DFT results

V_Se with an added N in the near-interface region of amorphous Al2O3 on a WSe2 monolayer, defect depth 1.6 Å from interface 1, host monolayer WSe2 by TASK (remark: one site in one model; shallow levels aren't counted; includes a wider rearrangement of the stack) -> lowest-energy charge state when the Fermi level lies at the monolayer WSe2 valence-band edge 0.00 e, thermodynamically stable charge state q at EF = Ec of monolayer WSe2 -1 e